crystal & functional & remark & energy change on adsorbing a free atom at the step's foot (negative if bound) [eV] \\
\hline
Al monomer at an A step (square microfacet) on Au(111) & DFT (PBEsol) & the same calculation in r2SCAN+rVV10 missed its lab check on metal adatoms; the adatom is metastable, as it's lower once it enters or rearranges the surface & -4.684 \\
a single Ni adatom at a B step (with a triangular microfacet) of Ir(111) & r2SCAN+rVV10 & this method missed its lab check on metal adatoms; the program warned about an electronic state & -4.814 \\
single Sb adatom at a close-packed step on the Ta(110) surface & r2SCAN+rVV10 & not checked against measurements; the slab's magnetism may be an artefact & -5.565 \\
single Al adatom at a close-packed step on the Ni(100) surface & r2SCAN+rVV10 & this method missed its lab check on metal adatoms & -5.109 \\
Ti monomer at an A step (square microfacet) on Hf(0001) & r2SCAN+rVV10 & this method missed its lab check on metal adatoms; the program warned about an electronic state; the slab's magnetism may be an artefact & -4.584 \\
a single Zn adatom at a close-packed step of Cu(100) & DFT (PBEsol) & the same calculation in r2SCAN+rVV10 missed its lab check on metal adatoms & -1.998 \\
single Zr adatom at a close-packed step on the W(110) surface & DFT (PBEsol) & the same calculation in r2SCAN+rVV10 missed its lab check on metal adatoms & -7.966 \\
single Hf adatom at a close-packed step on the Nb(110) surface & DFT (PBEsol) & the same calculation in r2SCAN+rVV10 missed its lab check on metal adatoms & -7.101 \\
a single Cu adatom at a B step (with a triangular microfacet) of Os(0001) & RPBE & the same calculation in r2SCAN+rVV10 missed its lab check on metal adatoms & -3.265 \\
isolated Zr(ads) at step B (triangular microfacet) of Ti(0001) & r2SCAN+rVV10 & this method missed its lab check on metal adatoms & -6.023 \\
isolated Ti(ads) at step B (triangular microfacet) of Al(111) & r2SCAN+rVV10 & this method missed its lab check on metal adatoms; the adatom is metastable, as it's lower once it enters or rearranges the surface; functionals disagree on its spin & -3.935 \\
Ag monomer at an A step (square microfacet) on Re(0001) & r2SCAN+rVV10 & this method missed its lab check on metal adatoms & -3.544 \\
a single Ta adatom at an A step (with a square microfacet) of Rh(111) & r2SCAN+rVV10 & this method missed its lab check on metal adatoms; the adatom is metastable, as it's lower once it enters or rearranges the surface; the slab's magnetism may be an artefact & -9.419 \\
a single Mo adatom at an A step (with a square microfacet) of Mg(0001) & DFT (PBEsol) & the same calculation in r2SCAN+rVV10 missed its lab check on metal adatoms; the adatom is metastable, as it's lower once it enters or rearranges the surface & -3.042 \\
a single Bi adatom at an A step (with a square microfacet) of Pd(111) & r2SCAN+rVV10 & this method missed its lab check on metal adatoms; the slab's magnetism may be an artefact & -5.046 \\
Zr monomer at an A step (square microfacet) on Ag(111) & RPBE & the same calculation in r2SCAN+rVV10 missed its lab check on metal adatoms; the adatom is metastable, as it's lower once it enters or rearranges the surface; functionals disagree on its spin & -3.478 \\
single Co adatom at a close-packed step on the Pt(100) surface & RPBE & the same calculation in r2SCAN+rVV10 missed its lab check on metal adatoms & -4.213 \\
a single Co adatom at a B step (with a triangular microfacet) of Zr(0001) & DFT (PBEsol) & the same calculation in r2SCAN+rVV10 missed its lab check on metal adatoms; functionals disagree on its spin & -6.001 \\